Crystal; Space group; Case; Functional; Result
Al2NP; P-4m2; neutral Cu interstitial, 32-atom cell; HSE06; density of states within about 0.4 eV of the Fermi level 0.063 states/eV per atom
full-Heusler Co2FeSi; -; silver atom occupying an iron lattice site, 1 in 8; PBEsol; "density of states within about 0.4 eV of the Fermi level 0.892 states/eV per atom; spin polarisation near the Fermi level -55.88 %; net spin moment of the cell 38.73 μB; largest spin moment on one atom 2.838 μB"
LaIr2Ga2; I4/mmm; neutral vacant gallium site, 25-atom cell; HSE06; density of states within about 0.4 eV of the Fermi level 0.410 states/eV per atom
Sc3PtZn3Si2; P31m; neutral interstitial xenon, 27-atom cell; r2SCAN; density of states within about 0.4 eV of the Fermi level 0.339 states/eV per atom